Calculations on Hf2 Mg1 Ni2 (No. 127) with DFT (PBEsol) yield an elastic tensor component C33 of 197.0 GPa, an elastic tensor component C44 of 60.51 GPa, a Poisson's ratio (Voigt–Reuss–Hill average) of 0.315, a longitudinal wave speed cL in a polycrystal of 4.449 km s⁻¹, an aggregate shear-wave velocity VS of 2.312 km s⁻¹ and a Debye temperature from elastic wave velocities of 303.3 K. With DFT (PBEsol), we obtain for Cu1 Sr2 (No. 140) an elastic tensor component C33 of 38.03 GPa, an elastic tensor component C44 of 7.33 GPa, a Poisson's ratio (Voigt–Reuss–Hill average) of 0.292, a longitudinal wave speed cL in a polycrystal of 3.082 km s⁻¹, an aggregate shear-wave velocity VS of 1.672 km s⁻¹ and a Debye temperature from elastic wave velocities of 172.2 K. With DFT (PBEsol), we obtain for Ga4 Pd1 Sc5 (No. 123) an elastic tensor component C33 of 112.4 GPa, an elastic tensor component C44 of 67.56 GPa, a Poisson's ratio (Voigt–Reuss–Hill average) of 0.310, a longitudinal wave speed cL in a polycrystal of 5.053 km s⁻¹, an aggregate shear-wave velocity VS of 2.651 km s⁻¹ and a Debye temperature from elastic wave velocities of 336.6 K. With N12, we obtain for K1 Nb2 O9 Rb2 Ta1 (No. 156) an elastic tensor component C33 of 219.5 GPa, an elastic tensor component C44 of 26.62 GPa, a maximum zone-centre vibrational frequency of the computational cell of 872.0 1/cm, a Poisson's ratio (Voigt–Reuss–Hill average) of 0.373, a longitudinal wave speed cL in a polycrystal of 4.950 km s⁻¹ and an aggregate shear-wave velocity VS of 2.231 km s⁻¹. Calculations on Hf3 Ru1 Zn2 (No. 123) with DFT (PBEsol) yield an elastic tensor component C33 of 179.4 GPa, an elastic tensor component C44 of 81.77 GPa, a Poisson's ratio (Voigt–Reuss–Hill average) of 0.310, a longitudinal wave speed cL in a polycrystal of 4.350 km s⁻¹, an aggregate shear-wave velocity VS of 2.283 km s⁻¹ and a Debye temperature from elastic wave velocities of 295.5 K. With DFT (PBEsol), we obtain for Ge1 Si5 V1 W2 (No. 107) an elastic tensor component C33 of 475.4 GPa, an elastic tensor component C44 of 203.3 GPa, a Poisson's ratio (Voigt–Reuss–Hill average) of 0.172, a longitudinal wave speed cL in a polycrystal of 7.099 km s⁻¹, an aggregate shear-wave velocity VS of 4.466 km s⁻¹ and a Debye temperature from elastic wave velocities of 617.0 K. Calculations on N7 Ti2 Zr5 (No. 139) with hybrid DFT (HSE06) yield an elastic tensor component C33 of 554.7 GPa, an elastic tensor component C44 of 141.0 GPa and a Poisson's ratio (Voigt–Reuss–Hill average) of 0.241. With hybrid DFT (HSE06), we obtain for C8 Nb2 Si3 W3 (No. 156) an elastic tensor component C33 of 429.1 GPa, an elastic tensor component C44 of 33.16 GPa and a Poisson's ratio (Voigt–Reuss–Hill average) of 0.368. Calculations on Cd1 O6 Te1 Ti1 (No. 149) with DFT (PBEsol) yield an elastic tensor component C33 of 132.7 GPa, an elastic tensor component C44 of 33.98 GPa, a Poisson's ratio (Voigt–Reuss–Hill average) of 0.330, a longitudinal wave speed cL in a polycrystal of 5.671 km s⁻¹, an aggregate shear-wave velocity VS of 2.855 km s⁻¹ and a Debye temperature from elastic wave velocities of 413.1 K. Calculations on Nb2 Pd1 Si2 (No. 127) with DFT (PBEsol) yield an elastic tensor component C33 of 272.8 GPa, an elastic tensor component C44 of 148.8 GPa, a Poisson's ratio (Voigt–Reuss–Hill average) of 0.283, a longitudinal wave speed cL in a polycrystal of 6.645 km s⁻¹, an aggregate shear-wave velocity VS of 3.657 km s⁻¹ and a Debye temperature from elastic wave velocities of 493.0 K. Calculations on Al2 Co3 Nb1 (No. 123) with DFT (PBEsol) yield an elastic tensor component C33 of 325.4 GPa, an elastic tensor component C44 of 136.4 GPa, a Poisson's ratio (Voigt–Reuss–Hill average) of 0.267, a longitudinal wave speed cL in a polycrystal of 6.927 km s⁻¹, an aggregate shear-wave velocity VS of 3.904 km s⁻¹ and a Debye temperature from elastic wave velocities of 564.1 K. Calculations on AgCu7 (I4/mmm) with DFT (PBEsol) yield an elastic tensor component C33 of 198.8 GPa, an elastic tensor component C44 of 84.77 GPa, a Poisson's ratio (Voigt–Reuss–Hill average) of 0.341, a longitudinal wave speed cL in a polycrystal of 4.975 km s⁻¹, an aggregate shear-wave velocity VS of 2.444 km s⁻¹ and a Debye temperature from elastic wave velocities of 356.8 K.